We ran LDA on a trigonal CdHg2Te3(11-20) slab in P3m1, #156 (slab thickness = 4.6 Å) and found that its ionization energy is 5.43 eV. We ran revTPSS on Zr substituting for Hf in HfRh3 in Pm-3m (1 in 8) and found that its DOS within ~0.4 eV of EF is 0.834 states/eV per atom.